First-principles data

The (211) surface of A15 Nb3Al (space group Pm-3n) was studied in GGA-PBE, where its work function equals 3.91 eV. The (10-10) facet of LiZrTe2 (space group P-3m1) was studied in r²SCAN+rVV10, where its work function equals 4.47 eV. Within r2SCAN meta-GGA, the (001) surface of BaNiAs (space group Pnma) (no spin) is found to have a work function of 2.11 eV. The (001) facet of BaCaPd (space group P4/nmm) was studied in r2SCAN meta-GGA, where its work function equals 2.37 eV. Within r2SCAN meta-GGA, the (001) facet of SmNiGe (space group P4/nmm) (no spin) is found to have a work function of 2.34 eV. The (110) surface of PtHg4 (space group Im-3m) was studied in GGA-PBE, where its work function equals 4.01 eV. Within r2SCAN meta-GGA, the (001) surface of AcTlGe (space group Imma) is found to have a work function of 4.12 eV. The (103) facet of LaCu2Si2 (space group I4/mmm) was studied in r2SCAN meta-GGA, where its work function equals 3.83 eV. Within GGA-PBE, the (310) facet of Mo is found to have a work function of 3.85 eV. In the lab, it shows a work function of 4.13 eV ((310) face, relative to emitter average, field emission). Within r²SCAN+rVV10, the (110) facet of TiRhAs (space group Pnma) is found to have a work function of 4.28 eV. Within r2SCAN meta-GGA, the (110) surface of ErPt (space group Cmcm) is found to have a work function of 2.60 eV. The (110) surface of Pd4P (space group Cmmm) was studied in r2SCAN meta-GGA, where its work function equals 4.49 eV. Within GGA-PBE, the (0001) facet of Sr2Ce4Rh11 (space group P-3m1) is found to have a work function of 2.06 eV. Within r2SCAN meta-GGA, the (101) surface of potarite (PdHg) (space group P4/mmm) is found to have a work function of 4.66 eV. Within GGA-PBE, the (001) facet of BaNi2P2 (space group I4/mmm) (no spin) is found to have a work function of 1.44 eV. Within r²SCAN+rVV10, the (001) facet of LaRh2Si2 (space group I4/mmm) (another cut) is found to have a work function of 2.34 eV. Within r2SCAN meta-GGA, the (101) facet of MgIrPt2 (space group P4/mmm) is found to have a work function of 4.64 eV. The (011) facet of ReOs (space group Pmma) was studied in GGA-PBE, where its work function equals 4.78 eV. Within r²SCAN+rVV10, the (112) facet of ThCr2Si2-type BaPd2As2 is found to have a work function of 3.59 eV. The (110) facet of CaRh2Sb (space group Fm-3m) was studied in r2SCAN meta-GGA, where its work function equals 3.23 eV. The (001) facet of CaCuSb (space group P4/nmm) was studied in r2SCAN meta-GGA, where its work function equals 2.39 eV. Within r2SCAN meta-GGA, the (0001) facet of V10Au2Al6C5 (space group R-3m) is found to have a work function of 4.80 eV. The (100) facet of SrPtP (space group P2_13) was studied in r2SCAN meta-GGA, where its work function equals 3.48 eV. The (301) facet of Hf3P2 (space group Pnma) was studied in r2SCAN meta-GGA, where its work function equals 4.12 eV.